formula & symmetry & case & method & remark & result \\
\hline
monoclinic hafnium(IV) oxide & - & nearest-neighbor Ba_Hf–W_Hf pair, charge -1, spin 1/2, about C1 symmetry, nucleus: O with 1 W at 1.92 Å and 2 Hf at 2.09 to 2.19 Å, 1.92 Å from the atom with the most spin & PBEsol on HSE06 geometries & - & ¹⁷O isotropic hyperfine coupling constant -1.55 MHz; ¹⁷O anisotropic HFCC A_aniso (A∥ = A_iso + 2A_aniso) -9.23 MHz; nuclear quadrupole coupling constant of ¹⁷O -1.80 MHz; net spin within the atom's Voronoi cell 0.069 electrons \\
dissociation of adsorbed AlF2I into AlF2* and I* on Al-terminated ZrAl3(110) (D0₂₃ structure) & - & - & optB88-vdW//rev-vdW-DF2 & the same calculation in rev-vdW-DF2 missed its lab check & reaction barrier measured from the adsorbed reactant 0.10 eV; apparent activation energy relative to the gas-phase reactant -2.34 eV \\
a bilayer of SnSSe (S-Sn-Se from the bottom) on GaSe midway between AbbA BcA and AbbA CaB stacking & - & sites lettered from the bottom, anions in capitals, strained to a common lattice & optB86b-vdW & not checked against measurements & ΔV (top vacuum − bottom vacuum) 211.4 mV \\
cubic diamond (carbon) & - & S_C center, charge +1, spin 1/2, about C3v symmetry, nucleus: C with 4 C at 1.54 to 1.56 Å, 2.83 Å from the atom with the most spin, mean of 3 alike & r2SCAN on HSE06 geometries & in a test radical the isotropic part was over 25% off the all-electron value & ¹³C Fermi contact term a 12.8 MHz; anisotropic ¹³C HFC A_aniso (A∥ = A_iso + 2A_aniso) 0.89 MHz \\
amorphous InGaZnO4 with a surface OH density of 6.9 nm⁻² & - & reaction OH* + NH3 → NH2* + H2O (surface group's replacement), in-plane supercell area of 1.16 nm² & r2SCAN+rVV10 & one patch of a glass that a learned potential made & length of the newly formed Ga–N bond in the product 1.84 Å \\
orthorhombic disilicon dinitride oxide & Cmc21 & P_Si center, spin state with total moment 0 μB for defect charge -1 and 1 μB for defect charge -2 & HSE06 & it has rearranged away from the named sites; one charge is never the lowest (negative U); such energies were too low in their lab check & vertical absorption energy for exciting an electron from the defect at charge -2 to the conduction band 2.71 eV; classical (Franck-Condon) emission energy for radiative hole capture at charge -2 3.88 eV \\
bare β-Si3N4(0001) & - & S atom (in F2S; bonded to 2 F, and to 2 N of the surface) of reacted SF6 (split into F2S (on N) and 4 × F (on Si)), coverage 0.67 per nm² & HSE06 ΔSCF on r2SCAN+rVV10 geometries & its lab check passed, but had no case like this; the surface is metastable, as it has a lower form; other products may be lower & BE(S 2p3/2) relative to E_vac of the surface prior to adsorption (single-line experimental calibration) 175.18 eV \\
amorphous SiO2 (4.1 F nm⁻²) & - & etch step (*O)3SiF + Cl(g) → (*O)2SiClF + *O• (Cl• breaking the Si-O back bond, from the Si side), 1.45 nm² cell, Si site starting with one 1.56 Å bond to F and 1.61, 1.62 and 1.63 Å bonds to O & r2SCAN+rVV10 & this method missed its lab check on barriers; one patch of a glass that a learned potential made; one site of one small amorphous model; semilocal DFT tends to lower or remove radicals' barriers; the surface is metastable, as it has a lower form & reaction barrier with respect to the adsorbed reactant 1.16 eV; ETS − E_intermediate for the reverse step 0.37 eV; overall barrier (largest rise from any state to a later one) 1.16 eV \\